We ran r²SCAN+rVV10 on a surface O atom (bonded to Ti, and to Mo of the adsorbate; 0.7 Å above the adsorbate-free surface's top heavy atom) beside reacted MoF6 (split into F4MoO (with O from the slab, on O and Ti) and 2 × F (on Ti)) on bare rutile TiO2(110) (coverage 0.87 per nm²) (remark: other products may be lower) and found that its d(O–Ti) is 1.77 Å and its interatomic distance of the O-Mo bond (substrate to adsorbate) is 1.92 Å. When V_Si near the interface of SiO2 on the polar faces of 4H-SiC, model 3 (Si-face (0001) 4H-SiC/SiO2 interface 1, 0.6 Å into the 4H-SiC, 3C+1O coordination) is calculated with r2SCAN (remark: one site in one model; shallow levels aren't counted; the defect moves or rebonds away from this site; includes a wider rearrangement of the stack; its rebonding leaves an atom further out short of a bond; a broken-symmetry spin state), the favoured charge state with the Fermi energy at the 4H-SiC VBM is 2 e and the most stable charge state when EF lies at the CBM of 4H-SiC is -3 e. When the reaction Cu* + I* + PMe3(g) → Cu vacancy + CuI(PMe3)(g) at a top Cu atom (originally bonded to 3 I) on CuI surface with (110) orientation (surface unit cell of 1.52 nm²) is calculated with r²SCAN+rVV10 (remark: not checked against measurements; includes a rearrangement of the surface; the vacancy's form may be peculiar to r2SCAN+rVV10), the energy change of the overall reaction per etched atom is 1.24 eV. When Al(CH3)3 adsorbed on Al-terminated Al3Ti(110) precovered with 15.0 F per nm² (1.4 nm² surface supercell) is calculated with rev-vdW-DF2 (remark: this method missed its lab check on clean surfaces; the surface itself rearranges; the layer has a lower arrangement that the search missed; may include a further rebuilding of the surface), the surface binding energy of the adsorbate, Eb (negative if bound) is -0.74 eV. We ran LAK on r²SCAN geometries on an O atom (bonded to 2 In, 1 Ga and 1 Zn; 2.63 Å from the defect) at an O vacancy with one H 2.5 Å away (charge -1; as H on metal; the missing O was bonded to 3 In; the metals nearest to the vacant site are In at 1.9 Å, In at 2.2 Å, In at 2.4 Å, In at 2.5 Å and Ga at 3.6 Å) in amorphous In-Ga-Zn-O (In:Ga:Zn = 5:1:6) (remark: such values missed their lab check; a learned potential made the glass; it may ionize in a larger cell; metals trap two of the electrons, and in HSE06 such forms are almost never as stable as charge +1; includes a lasting rearrangement of the glass) and found that its C_Q(¹⁷O) is 1.73 MHz. When an intermediate of the gas-phase ligand exchange Cu(acac)2 + Al(C2H5)3 → Cu(C2H5)(acac) + Al(C2H5)2(acac) (doublet, with both the old and the new bonds; acac: acetylacetonate) is calculated with ωB97X-D3(BJ), the ΔS with respect to the free reactants at 298 K and 1 bar is -202.2 J/(mol K), the r(Cu–Al) for the extra bond linking the two reactants is 2.65 Å, the bond order (Mayer) of the additional Cu···Al bonding interaction between the reactants is 0.13, the r(Cu–H) for the extra bond linking the two reactants is 2.06 Å, the bond order (Mayer) of the additional Cu···H bonding interaction between the reactants is 0.12 and the Hirshfeld charge of the first reactant fragment is 0.22 e. When the CH3C(CH)NH2/Pt(111) adsorption system is calculated with rev-vdW-DF2, the closest C(ads)–Pt(surf) contact is 2.03 Å, the closest N(ads)–Pt(surf) contact is 2.15 Å, the maximum C-C bond length within the adsorbate is 1.52 Å and the carbon–nitrogen bond length in the adsorbate is 1.50 Å. We ran LAK on r²SCAN geometries on an H atom (neighbours Ga at 1.68 Å (which has 4 O), Ga at 1.81 Å (4 O); nearest O at 2.44 and 2.45 Å) at interstitial H (charge -1; as H on metal; nearest metals Ga at 1.7 Å, Ga at 1.8 Å, Ga at 2.8 Å, Ga at 3.0 Å and Ga at 3.6 Å) in amorphous GaZnO_x (Ga/Zn = 5/1) (remark: such values missed their lab check, which had only other elements; a learned potential made the glass; usually not the lowest form at this charge; includes a lasting rearrangement of the glass) and found that its NQCC C_Q for ²H is 0.070 MHz and its electric field gradient asymmetry parameter is 0.13. We ran harmonic transition-state theory on r²SCAN+rVV10//rev-vdW-DF2 on the reaction HCHO* → HCO* + H* on Ru(0001) precovered with 1.9 (MeCp) per nm² (1.59 nm² cell) (remark: the same calculation in rev-vdW-DF2 missed its lab check on clean surfaces' barriers) and found that its log10(kf/s⁻¹) at 200 °C is 11.2, its log10(kf/s⁻¹) at 300 °C is 11.5 and its log10(kf/s⁻¹) at 400 °C is 11.7. We ran RPBE on Fe/Ag(100), single adatom at a close-packed step (remark: the same calculation in r2SCAN+rVV10 missed its lab check on barriers; the adatom is metastable, as it's lower once it enters or rearranges the surface) and found that its upper-terrace surface diffusion activation energy, hop mechanism is 0.528 eV, its diffusion barrier for hopping along the lower step edge is 0.327 eV, its E_hop for descent over the step (from the upper edge) is 0.672 eV, its Ehrlich–Schwöbel barrier via hopping (saddle-point energy at the step minus that on the terrace) is 0.190 eV, its step-edge exchange barrier for downward transport, referenced to the adatom at the upper edge is 0.167 eV and its additional step-edge barrier for exchange descent, taken as descent saddle energy minus terrace saddle energy is -0.315 eV. We ran TASK on r²SCAN geometries on Zn2SnO4 (P4122) with In replacing 12.5% of the Zn atoms, i.e. 3.1×10²¹ In atoms per cm³ (neutral impurity under periodic boundary conditions, site surrounded by 4 O, site-symmetry group 2, cell held at the undoped r2SCAN lattice, without spin-orbit coupling) (remark: not checked against measurements; another form is close in energy, and other methods may prefer it) and found that its band velocity at the Fermi surface normalized to the undoped band's (corrected for the dopant array's band folding) is 1.04, its Bloch character of the unfolded band at the Fermi energy is 91 %, its In-projected weight of the band at EF is 16 % and its projection of the pristine host band onto the atom the dopant replaces, at the Fermi surface is 3.1 %. We ran RPBE//rev-vdW-DF2 on CH3CH2OH* → CH3CH2O* + H* on Mo(110) precovered with 2.7 CH2CHCH2/nm² (1.12 nm² surface supercell) (remark: not checked against measurements) and found that its ΔE of reaction with adsorbates at infinite separation is -1.32 eV. When an In atom (bonded to 6 O; to 5 O without the defect; 2.83 Å from the defect) at an O vacancy holding one H (charge +1; as H on metal; the missing O was bonded to 4 In; nearest metals In at 1.9 Å, In at 2.4 Å, In at 2.4 Å, In at 2.8 Å and Zn at 3.5 Å) in amorphous In-Zn oxide (In:Zn = 2:1) is calculated with LAK on r²SCAN geometries (remark: such values missed their lab check, which had only other elements; a learned potential made the glass), the QCC C_Q for In-115 is 373 MHz. We ran r²SCAN+rVV10 on Nb adatom on a free-standing 1T-SnS2 monolayer containing a single top-layer S vacancy (adsorption site on approach from below) (remark: this method missed its lab check) and found that its out-of-plane position relative to the sheet center plane is -2.20 Å. When La on Ta's site in amorphous TaC (mean over sites) is calculated with PBEsol on r²SCAN geometries (remark: not checked against measurements; a learned potential made the glass), the substitution energy relative to bulk La and bulk Ta is 1.61 eV. When an ordered monolayer of the thiol C4H10S (R-SH → RS* + ½ H2, R = butyl) on clean (001) surface of tetragonal, β-Mo2N-structured W2N (packing density 3.64 molecules/nm², 2 per supercell) is calculated with rev-vdW-DF2 (remark: not checked against measurements), the WF of the uncoated surface is 4.23 eV. We ran LAK on r²SCAN geometries on an H atom (neighbours In at 1.90 Å (which has 5 O), In at 1.95 Å (5 O); nearest O at 2.47 and 2.50 Å) at interstitial H (charge -1; as H on metal; nearest metals In at 1.9 Å, In at 2.0 Å, Zn at 2.3 Å, Zn at 2.8 Å and In at 3.2 Å) in amorphous In-Ga-Zn-O (In:Ga:Zn = 3:1:2) (remark: such values missed their lab check, which had only other elements; a learned potential made the glass; usually not the lowest form at this charge; the sign means little, as η is near 1) and found that its NQCC C_Q for ²H is -0.036 MHz and its electric field gradient asymmetry parameter is 0.92. We ran rev-vdW-DF2//r²SCAN+rVV10 on the surface formed by adsorbing 14.2 N per nm² on clean NiSi(010) (Miller indices in the Pnma cell whose shortest axis is b) (surface unit cell of 1.13 nm²) (remark: a rebuilt layer, which a real surface needn't reach; the starting surface has a lower form) and found that its electronic work function is 5.25 eV and its modification-induced work function change, ΔΦ is 0.38 eV. We ran r2SCAN on a Ga atom (bonded to 4 O; 3.12 Å from the defect) at an O vacancy (charge +2; the missing O was bonded to 3 Ga; nearest metals Ga at 2.1 Å, Ga at 2.2 Å, Ga at 3.0 Å, Ga at 3.1 Å and Ga at 3.3 Å) in Ga2O3 (amorphous) (remark: not checked against measurements; a learned potential made the glass; without the cell's charged background, about 0.2 eV higher per unit of positive charge; with the core hole its sign may differ) and found that its Ga 1s BE shift (initial state only) vs. mean Ga BE of the defect-free film is 0.42 eV and its Ga 1s binding energy shift in the initial-state approximation, relative to the same atom without the defect is 0.43 eV. When the cleavage of the Ge–Ge bond in the Ge cluster model Ge(GeH3)2F-GeH3 by aqueous OH⁻ (3 extra explicit H2O, [etchant] = 1 M, associative pathway) is calculated with ωB97M-V/SMD//B3LYP-D4 (remark: this method missed its lab check; the change with temperature is unreliable; ωB97M-V's barriers for Ge and SiGe are far above those from measured etch rates), the Gibbs free energy barrier at 80 °C (largest rise from the reactants or any preceding minimum) is 95.0 kJ/mol and the log10 of the reaction rate per bond in 1/s from the Eyring equation at 80 °C with 1 M etchant is -1.2. We ran optB88-vdW//rev-vdW-DF2 on the reaction SiF4* → SiF3* + F* on Si-terminated IrSi(011) (axes b < a < c) precovered with 15.3 Si per nm² (1.57 nm² cell) (remark: the same calculation in rev-vdW-DF2 missed its lab check on clean surfaces' barriers; the surface itself rearranges; the layer is metastable; DFT didn't follow the whole path; it binds differently on the clean surface) and found that its change in transition-state energy from the clean surface, with both energies relative to the gas is -0.03 eV. When the antiparallel AbbA BaaB stacking of bilayer GaSe-prototype InTe (stacking notation starts at the bottom, capitals mark anions) is calculated with rev-vdW-DF2 (remark: not checked against measurements), the interlayer shear phonon frequency with the layers treated as rigid is 11.0 cm⁻¹ and the interlayer breathing mode frequency in the rigid-layer approximation is 20.8 cm⁻¹. When (Y, F) co-substituted perovskite BaTiO3 (1 Y on Ti sites and 1 F on O sites per 8 formula units) (lowest-energy config. found, stress = 0, SG P1, pseudocubic a ≤ b ≤ c) is calculated with LDA (remark: not checked against measurements; includes local shifts around the defects), the mean polar displacement Δ_Ti along a is 0.089 Å and the mean Ti polar displacement along the b axis is 0.127 Å. We ran PBEsol on the band of the Si-H stretch of SiH3 bonded to Si (the lower in wavenumber of 2 such; 2 modes per cell) at the reacting site after the step SiH3CH3(g) → SiH3* + CH3* (at two bonded surface atoms (bare Si and bare Si)) on H-terminated Si(110) (apart from the reaction site) (1.3 nm² supercell) (remark: the product may have lower forms) and found that its intensity-weighted average harmonic wavenumber is 2127 cm⁻¹.